DFT results

With HSE, we obtain for a (001)-oriented slab of Ca$_2$PtAs$_2$ (~10 Å thick, indexed on the ordered crystal's axes, outermost As replaced by P) a density of states N(E) averaged over approximately E$_F$ ± 0.2 eV of 0.407 states/eV per atom.
Calculations on S-site Ge in chalcopyrite CuInS$_2$ (1/16 substitution) with r2SCAN+D3(BJ) yield a theoretical energy separation between the highest filled and lowest empty states of 0.043 eV.
Calculations on the cubic MgTaRu$_2$(110) surface (Fm$\bar{3}$m, cubic) (film 8.8 angstroms in thickness) with r²SCAN yield a work function φ of 4.5 eV.
Calculations on Se-site P (site 1 of 4) in monoclinic VSnS$_2$Se$_2$ (Pm, monoclinic) (25% P-doped) with PBEsol+DMFT yield a largest local d moment surviving at long times in the paramagnet of 1.928 μ_B and a largest equal-time local magnetic moment of any d shell of 2.411 μ_B.
Calculations on Ag-site Cd (4-fold site) in tetragonal Ba$_2$Ag$_3$GaSn$_4$ (P$\bar{4}$m2, tetragonal) (1/12 substitution) with PET-OMAD-S (machine-learned potential) yield a substitution energy E$_{sub}$ of -0.1 eV.
With RS-DDH, we obtain for stillwellite-type SrBPO$_5$ a theoretical band gap E$_g$ of 9.1 eV.
With GGA-PBEsol, we obtain for CaAu2GaAl (I-4m2) a frequency of the lowest Γ-point optical mode (negative values denote imaginary frequencies) of 60.10 cm^-1.
Calculations on the (010) surface of Pd13Si2 (P-1) (12.0 Å film) with r²SCAN yield a density of states N(E) averaged over approximately E$_F$ ± 0.2 eV of 0.676 states/eV per atom.
Calculations on orthorhombic Y$_6$Ru$_5$Ag (Immm, orthorhombic) with GGA-PBEsol yield a frequency of the lowest Γ-point optical mode (negative values denote imaginary frequencies) of 81.03 cm^-1.
With r²SCAN, we obtain for cubic LiCu$_3$TiTe$_4$ (P$\bar{4}$3m, cubic) an onset of the high-absorption region (α ≥ 10/μm) of 1.779 eV, a spectral reflectance at 589 nm of 44.26 %, a real part of the complex refractive index at 589 nm of 3.979, a k (589 nm) of 1.940, a real part of the complex refractive index at 193 nm of 2.032 and a k (193 nm) of 1.710.
Calculations on Cd5HgS3Te2Se (Cm) with GLLB-SC yield a harmonic average of the effective mass of holes over crystal directions of 0.265 mₑ.
Calculations on a neutral P vacancy in triclinic Ba$_2$AlSiP (P$\bar{1}$, triclinic) (30-atom cell, μ$_i$ = μ$_i$(pure element)) with PET-MAD-S 1.6 (machine-learned potential) yield an energy of formation of 2.5 eV.
Calculations on monoclinic In$_3$Al$_2$N$_3$As$_2$ (Cm, monoclinic) with r²SCAN yield a density of states N(E) averaged over approximately E$_F$ ± 0.4 eV of 0.046 states/eV per atom.
With GGA-PBEsol, we obtain for tetragonal Sn$_4$SbAs$_2$ (I$\bar{4}$2m, tetragonal) a second-order elastic constant C$_{33}$ of 45.42 GPa, a second-order elastic constant C$_{44}$ of 1.79 GPa and a Poisson's ratio (Hill) of 0.432.
Calculations on Si-site Sb in tetragonal ordered Si$_{0.5}$Ge$_{0.5}$ (P4$_1$22, tetragonal) (1/32 substitution) with r²SCAN (remark: doubtful) yield a substitution energy E$_{sub}$ of 0.9 eV.
With HSE, we obtain for a neutral Sn vacancy in tetragonal YAlSn$_2$ (P4/mmm, tetragonal) (32-site supercell) a density of states N(E) averaged over approximately E$_F$ ± 0.4 eV of 0.412 states/eV per atom.
With HSE12, we obtain for a (010)-oriented slab of Ca$_2$PbSnO$_6$ (~12 Å thick, indexed on the ordered crystal's axes, outermost O replaced by Se) a theoretical band gap E$_g$ of 2.0 eV.
Calculations on O-site N (site 3 of 3) in monoclinic Sn$_5$O$_6$ (P2$_1$/c, monoclinic) (8.33% N-doped) with r2SCAN+rVV10 yield a lattice parameter a of 13.09 Å, a b lattice parameter of 4.795 Å, a lattice parameter c of 5.884 Å, an average nearest-neighbor distance at the 3-coordinate dopant site of 2.050 Å and a relative variation of the volume per atom of -2.546 %.
Calculations on a neutral Cd vacancy in tetragonal Cd$_4$FeOSe$_4$ (I$\bar{4}$, tetragonal) (30-site supercell) with HISS yield a net μ$_{spin}$ per cell of 14 μ_B and a maximum local spin moment of 3.979 μ_B.
With r²SCAN, we obtain for neutral antisite Cu on the Mn sublattice in tetragonal Y$_2$MnCuC (P4/mmm, tetragonal) (30-atom cell, μ$_i$ = μ$_i$(pure element)) (remark: not the ground state) an energy of formation of 0.2 eV.
With r²SCAN, we obtain for tetragonal Ga$_7$FeN (I4mm, tetragonal) a net magnetic moment μ of 0.3 μ_B/atom.
Calculations on monoclinic Ge$_3$As$_2$P (C2/m, monoclinic) with vdW-DF2 yield a harmonic average of the effective mass of holes over crystal directions of 0.274 mₑ.
Calculations on trigonal Nb$_3$Mo$_3$Al$_2$C$_4$ (P3m1, trigonal) with SCAN yield a density of states N(E) averaged over approximately E$_F$ ± 0.4 eV of 0.522 states/eV per atom.
With PET-OMAD-S (machine-learned potential), we obtain for Zr2Nb3MoN6 (Amm2) an enthalpy of formation of -1.4 eV atom⁻¹.
Calculations on Ti-site Zr in monoclinic ordered Hf$_{0.5}$Ti$_{0.5}$Ge$_2$ (C2/m, monoclinic) (1/6 substitution) with r²SCAN yield a lattice parameter a of 9.668 Å, a b lattice parameter of 3.188 Å, a lattice parameter c of 7.187 Å, an average nearest-neighbor distance at the 12-coordinate dopant site of 2.946 Å and a relative variation of the volume per atom of 1.268 %.
Calculations on a neutral Se-on-Sb antisite (5-fold site) in KSb2Se4 (P-1) (28-atom cell, from the pure elements) with HSE (remark: doubtful: it includes the strain energy of another functional's geometry) yield an energy of formation of 1.8 eV.
Calculations on the (001) surface of AuSn2 (C2/c) (6.4 Å film) with r²SCAN yield a work function φ of 4.4 eV.
With LDA, we obtain for orthorhombic Sc$_2$Ni$_2$Si (Immm, orthorhombic) a density of states N(E) averaged over approximately E$_F$ ± 0.2 eV of 0.826 states/eV per atom.
Calculations on the monoclinic YO$_2$(010) surface (C2/m, monoclinic) (film 3.7 angstroms in thickness) with LDA yield an ionization energy of 4.8 eV.
Calculations on tetragonal Mg$_2$TiO$_4$ with vdW-DF (remark: doubtful: it includes the strain energy of another functional's geometry) yield an enthalpy of formation of -3.1 eV atom⁻¹. Measurements on Mg2TiO4 (Fd-3m) find a formation enthalpy of -2164 kJ/mol (298 K).
With r²SCAN, we obtain for Sn substituting for In (site 3 of 3) in InAlPSb (Pmm2) (1 in 6) (remark: doubtful) a lattice parameter c of 17.95 Å and an average nearest-neighbor distance at the 4-coordinate dopant site of 2.718 Å.
Calculations on the tetragonal Pt$_8$Ge(001) surface (I4/mmm, tetragonal) (film 7.9 angstroms in thickness) with HSE yield a theoretical band gap E$_g$ of 0.0 eV.